DFT results

[r²SCAN with half a core hole] non-crystalline Ga-Zn oxide of metal composition Ga:Zn = 2:1, O atom (of a hydroxyl; neighbours Ga at 1.89 Å (which has 4 O), Zn at 2.15 Å (4 O), Zn at 2.15 Å (5 O); H at 0.977 Å; 0.98 Å from the defect) at interstitial H (charge +1; as a hydroxyl; nearest metals Ga at 2.3 Å, Zn at 2.6 Å, Zn at 2.6 Å, Ga at 3.1 Å and Zn at 3.1 Å), 1 eV broadening, energy scale calibrated to ZnO's measured peak (remark: such values missed their lab check; a learned potential made the glass): onset of the O K-edge absorption (where the cross-section reaches 0.25 Mb) = 534.56 eV, centroid of the O K-edge absorption (over 528 to 548 eV) = 540.18 eV, peak energy of the O K-edge absorption (1st of 2 peaks) = 538.5 eV, peak energy of the O K-edge absorption (2nd of 2 peaks) = 540.2 eV
[harmonic transition-state theory on r²SCAN+rVV10//rev-vdW-DF2] reaction RhF6* → RhF5* + F* on Si-terminated MnP-type RhSi(011) (axes b < a < c) precovered with 20.2 Rh per nm², 1.58 nm² cell (remark: the same calculation in rev-vdW-DF2 missed its lab check on clean surfaces' barriers; an adsorbed state may be short-lived; may be too fast, as any rise to the separated fragments isn't counted): log10 of the forward rate constant in s⁻¹ (200 °C) = 9.9, log10 of the forward rate constant in s⁻¹ (300 °C) = 10.4, log10 of the forward rate constant in s⁻¹ (400 °C) = 10.7